First-principles data

PBEsol, with HSE06's band energies run on CdBeSe2 (Pna21, #33) finished: acoustic phonon contribution to electron resistivity (to the nearest 5%) = 0.00 %, electron transport relaxation time τe = 47 fs, μn from full matrix elements, maximum over axes = 430 cm²/(V s), magnitude of the Seebeck coefficient at an electron concentration of 10¹⁸ cm⁻³ in that model = 260 uV/K, conduction-band density-of-states mass from the HSE06 band structure = 0.19 m_0, n-type weighted mobility μn(md*/m0)^(3/2) = 34 cm²/(V s)
PBEsol, with HSE06's band energies run on Ba2Sc2O5 (Pbam, #55) finished: acoustic phonon contribution to electron resistivity (to the nearest 5%) = 5 %, electron transport relaxation time τe = 10 fs, μn from full matrix elements, maximum over axes = 22 cm²/(V s), magnitude of the Seebeck coefficient at an electron concentration of 10¹⁸ cm⁻³ in that model = 450 uV/K, conduction-band density-of-states mass from the HSE06 band structure = 1.10 m_0, n-type weighted mobility μn(md*/m0)^(3/2) = 18 cm²/(V s)
PBEsol, with HSE06's band energies run on chalcopyrite zinc germanium phosphide finished: acoustic phonon contribution to electron resistivity (to the nearest 5%) = 10 %, electron transport relaxation time τe = 84 fs, μn from full matrix elements, maximum over axes = 490 cm²/(V s), magnitude of the Seebeck coefficient at an electron concentration of 10¹⁸ cm⁻³ in that model = 420 uV/K, conduction-band density-of-states mass from the HSE06 band structure = 0.99 m_0, μe ⊥ c (tetragonal, trigonal or hexagonal) = 340 cm²/(V s)
PBEsol, with HSE06's band energies run on TbZnPO (P4/nmm, #129) finished: acoustic phonon contribution to electron resistivity (to the nearest 5%) = 10 %, electron transport relaxation time τe = 18 fs, μn from full matrix elements, maximum over axes = 95 cm²/(V s), magnitude of the Seebeck coefficient at an electron concentration of 10¹⁸ cm⁻³ in that model = 390 uV/K, conduction-band density-of-states mass from the HSE06 band structure = 0.52 m_0, μe ⊥ c (tetragonal, trigonal or hexagonal) = 95 cm²/(V s)